Computed values

crystal; space group; system; lab value; functional; remark; calculated smallest direct gap [eV]
GaAlSb2; P3m1; -; -; HSE06@PBE; -; 1.032
cubic BTO; Pm-3m; +3.38% shear strain between [001] and [110]; unstrained BaTiO3 (Pm-3m): band gap 3.41 eV (thermal gap from high-temperature equilibrium conductivity (above 600 C), conductivity minimum vs PO2); GW (G0W0@PBE); -; 2.930
Cs2NaAlCl6; Fm-3m; -; -; GGA-PBE; -; 3.975
InScN2; Cm; -; -; GW (G0W0@PBEsol); -; 2.268
GeSi3O8; Pmmm; at 5 GPa; -; HSE06@PBE; -; 6.241
BaCu2O2; I41/amd; -3% biaxial strain in the (100) plane; -; r²SCAN; -; 1.416
Co2GeSi; P21; -; -; PBE0; doubtful: the step to a band edge, which was taken from another method's bands, may not hold here; 0.783
lithium chloride; P63mc; -; LiCl (rock-salt, Fm-3m): band gap 9.5 eV (approximate); PBE+U; -; 5.985